Simulation summary

1. SiCl₃CH₃(ads) → SiCl₂CH₃(ads) + Cl(ads) on HfSi(210) (Si termination, b < c < a setting): RPBE//rev-vdW-DF2 transition-state energy relative to the gas-phase reactant 0.58 eV
2. a-InGaZnO (In:Ga:Zn = 1:4:1), Ga atom (bonded to 5 O; 3.36 Å from the defect) at an O vacancy holding one H (charge +1; as H on metal; the missing O was bonded to 1 In and 2 Ga; nearest metals Ga at 1.7 Å, Ga at 1.9 Å, In at 2.2 Å, Ga at 3.4 Å and In at 3.4 Å): r²SCAN (remark: such values missed their lab check; a learned potential made the glass) quadrupole interaction constant C_Q of the ⁷¹Ga nucleus -13.2 MHz, electric-field-gradient (EFG) asymmetry η 0.39